First-principles data

r²SCAN run on V₅CoIr₄ (P4/mmm) finished: DOS at EF with SOC = 0.91 per eV per atom, atomization energy per atom with SOC = 5.79 eV per atom
r²SCAN run on Sr₂PdPt₄Sb₃ (P4̄m2) finished: DOS at EF with SOC = 0.50 per eV per atom
r²SCAN run on Sc₂Ir₃Zn (P3̄m1) finished: DOS at EF with SOC = 0.28 per eV per atom, atomization energy per atom with SOC = 5.60 eV per atom
r²SCAN run on NiPt₉Zn₂ (P4/mmm) finished: DOS at EF with SOC = 0.89 per eV per atom, atomization energy per atom with SOC = 4.74 eV per atom